Calculated properties

When orthorhombic Zr3GaN [Cmcm] is calculated with r2SCAN, the ΔE_f is -1.21 eV/atom.
We ran HSE06 on InTaP2O8 [C2/m] and found that its ΔE_f is -2.41 eV/atom.